{"compound": "trigonal ScGaAlN3", "space_group": "P3m1", "method": "DFT (LDA)", "hole effective mass (harmonic mean over directions) [mₑ]": 0.690, "Hill shear modulus [GPa]": 166.4, "VRH Young's modulus [GPa]": 410.1, "C11 [GPa]": 511.6, "C12 [GPa]": 143.9}
{"compound": "cubic Ca4S3O", "space_group": "Pm-3m", "method": "DFT-PBEsol", "hole effective mass (harmonic mean over directions) [mₑ]": 0.681, "Hill shear modulus [GPa]": 46.64, "VRH Young's modulus [GPa]": 113.7, "max. Γ phonon freq. (computed cell) [1/cm]": 302.9, "Poisson's ratio (Voigt–Reuss–Hill average)": 0.219, "aggregate compressional wave velocity VP [km/s]": 6.851}
{"compound": "diamond (carbon)", "system": "-1.6% equibiaxial strain in (001)", "method": "DFT-r2SCAN", "hole effective mass (harmonic mean over directions) [mₑ]": 0.313, "strain energy [meV/atom]": 12.08, "half-trace of the in-plane stress tensor (compression negative) [GPa]": -20.51, "experiment": "unstrained C (diamond, Fd-3m): hole mass = 0.75 m_e (298 K)"}
{"compound": "B1 sodium bromide", "method": "DFT-PBEsol", "hole effective mass (harmonic mean over directions) [mₑ]": 0.958}
{"compound": "tetragonal InAl2BN4", "space_group": "P-42m", "system": "-2% [001] uniaxial strain", "method": "DFT-PBEsol", "hole effective mass (harmonic mean over directions) [mₑ]": 0.505, "Hill shear modulus [GPa]": 117.8, "VRH Young's modulus [GPa]": 298.9, "C11 [GPa]": 333.3, "C12 [GPa]": 155.6}
{"compound": "tetragonal LuScInN3", "space_group": "I4mm", "method": "LDA (VWN)", "hole effective mass (harmonic mean over directions) [mₑ]": 0.324}
{"compound": "half-Heusler TiRhSb", "space_group": "F-43m", "method": "DFT (LDA)", "hole effective mass (harmonic mean over directions) [mₑ]": 0.694, "Hill shear modulus [GPa]": 61.60, "VRH Young's modulus [GPa]": 164.5, "C11 [GPa]": 239.6, "C12 [GPa]": 130.1}
{"compound": "magnesium aluminium oxide spinel", "method": "DFT-r2SCAN", "hole effective mass (harmonic mean over directions) [mₑ]": 2.616}
{"compound": "tetragonal LiPN2", "space_group": "I-42d", "system": "+2% strain along [100], no Poisson relaxation", "method": "DFT-PBEsol", "remark": "doubtful", "hole effective mass (harmonic mean over directions) [mₑ]": 1.220}
{"compound": "wurtzite AlN", "space_group": "P63mc", "system": "at 4.5 GPa", "method": "mBJ", "hole effective mass (harmonic mean over directions) [mₑ]": 0.754}
{"compound": "tetragonal InAl2Sb2As", "space_group": "I-4m2", "method": "DFT-PBEsol", "hole effective mass (harmonic mean over directions) [mₑ]": 0.092, "Hill shear modulus [GPa]": 27.39, "VRH Young's modulus [GPa]": 70.40, "C11 [GPa]": 97.76, "C12 [GPa]": 25.59}
{"compound": "2H-LiNbS2", "space_group": "P63/mmc", "system": "at 6 GPa", "method": "DFT-PBEsol", "hole effective mass (harmonic mean over directions) [mₑ]": 0.541}
{"compound": "AlB2N3", "space_group": "I-4m2", "system": "+1.6% biaxial strain in the (001) plane, other dimensions held", "method": "PBE+D3(BJ)", "remark": "doubtful", "hole effective mass (harmonic mean over directions) [mₑ]": 0.803}
{"compound": "T2-MgAl2C2", "space_group": "P-3m1", "system": "-1% uniaxial strain along [11-20]", "method": "mBJ", "remark": "doubtful", "hole effective mass (harmonic mean over directions) [mₑ]": 0.658}
{"compound": "greenockite (cadmium monosulfide)", "system": "under an applied pressure of 6 GPa", "method": "PBE+D3", "hole effective mass (harmonic mean over directions) [mₑ]": 0.362, "experiment": "CdS (P63mc) at ambient pressure: hole mass = 0.8 m_e (300 K)"}
{"compound": "tetragonal Al2PAs", "space_group": "P-4m2", "system": "+2% equibiaxial strain in (001)", "method": "DFT-PBEsol", "hole effective mass (harmonic mean over directions) [mₑ]": 0.270, "Hill shear modulus [GPa]": 42.24, "VRH Young's modulus [GPa]": 106.3, "C11 [GPa]": 135.8, "C12 [GPa]": 30.66}